DFT results

| Compound | System | Method | Remark | Core-level C 1s binding-energy shift (relative to C bonded to 3 H and C in gaseous acetone) [eV] |
|---|---|---|---|---|
| amorphous SiO2 with 4.1 Si-CH3 per nm² | C atom (in C3H6O; bonded to 3 H and C; one of 2 alike) of reacted acetone (turned into C4H9O (with CH3 from the slab, on Si)), coverage 0.69 per nm² | HSE06 ΔSCF on r²SCAN+rVV10 geometries | not checked against measurements; one small patch, and a learned potential made the glass; other products may be lower | -1.26 |